Task: estimate the LAK with a full core hole on r²SCAN geometries result for an O atom (neighbours Zn at 1.93 Å (which has 4 O), Zn at 2.04 Å (5 O), In at 2.12 Å (5 O)) in InGaZnO4 in the amorphous state (defect-free, quenched sample 3, 1 eV broadening, energy scale calibrated to ZnO's measured peak) (remark: not checked against measurements; a learned potential made the glass).
Answer: O K-edge XANES peak height (absolute cross section, peak 1 of 4) 0.87 Mb, oxygen K-edge photoabsorption cross section at peak 2 of 4 0.70 Mb, O K-edge XANES intensity at the top of peak 3 of 4 (as a cross section) 0.67 Mb and cross section at the 4th of 4 maxima in the O K-edge XANES 0.36 Mb